We ran HSE06 hybrid DFT on a neutral In-on-Ti antisite (next to 2 Hf, 4 In and 6 Ti) in Hf2Ti4In3 in C2/m (27-atom cell, from the pure elements) (remark: doubtful: it includes the strain energy of another functional's geometry) and found that its defect formation enthalpy ΔHf is -0.08 eV.

We ran PET-OMat-S (machine-learned potential) on a neutral Ni-on-Ti antisite in cubic Al16Ni7Ti6 in Fm-3m (29-atom supercell, referenced to the pure elements) and found that its defect formation enthalpy ΔHf is 0.70 eV.

We ran HSE06 hybrid DFT on a neutral Zn-on-Ag antisite in monoclinic Al2Zn3Ag2 in C2/m (28-atom supercell, referenced to the pure elements) (remark: doubtful: it includes the strain energy of another functional's geometry) and found that its defect formation enthalpy ΔHf is 0.09 eV.

We ran HSE06 hybrid DFT on a neutral Fr-site vacancy in tetragonal Fr2AsCl5 in I4mm (32-atom supercell, referenced to the pure elements) (remark: doubtful: it includes the strain energy of another functional's geometry) and found that its defect formation enthalpy ΔHf is 4.94 eV.

When a neutral Ga-on-Ge antisite in trigonal GaYGe in P3m1 (24-atom supercell, referenced to the pure elements) is calculated with DFT-LDA (remark: doubtful: it includes the strain energy of another functional's geometry), the defect formation enthalpy ΔHf is -0.07 eV.

We ran optB88-vdW on the neutral Pt self-interstitial in monoclinic Pt6Y2P in C2/m (36-atom supercell, referenced to the pure elements) (remark: doubtful: it includes the strain energy of another functional's geometry) and found that its defect formation enthalpy ΔHf is 2.86 eV.

When a neutral W vacancy (site 1 of 2) in W2Ir5Pt in Amm2 (32-atom cell, from the pure elements) is calculated with DFT-LDA (remark: doubtful: it includes the strain energy of another functional's geometry), the defect formation enthalpy ΔHf is 2.32 eV.

When a neutral V vacancy (site 3 of 3) in V3Cr3Mn2 in Pmmm (32-atom cell, from the pure elements) is calculated with rev-vdW-DF2 (remark: doubtful: it includes the strain energy of another functional's geometry), the defect formation enthalpy ΔHf is 3.83 eV.

When a neutral H interstitial in monoclinic Al7Ag2La2Sr in C2/m (36-atom supercell, referenced to the pure elements) is calculated with PET-OMAD-S (machine-learned potential), the defect formation enthalpy ΔHf is -0.07 eV.

We ran r2SCAN meta-GGA on a neutral Zn-on-Pd antisite in PdZn3 in I4/mmm (36-atom cell, Zn-rich) and found that its defect formation enthalpy ΔHf is 0.05 eV.

We ran r2SCAN+SOC on a neutral H interstitial in cubic Ir7Ta in Fm-3m (32-atom cell, Ir-rich growth conditions) and found that its defect formation enthalpy ΔHf is 0.97 eV.

When a neutral Zr-on-Ga antisite in hexagonal SnGaZr4N2 in P-6m2 (32-atom supercell, referenced to the pure elements) is calculated with r2SCAN+SOC (remark: doubtful: it includes the strain energy of another functional's geometry), the defect formation enthalpy ΔHf is 1.55 eV.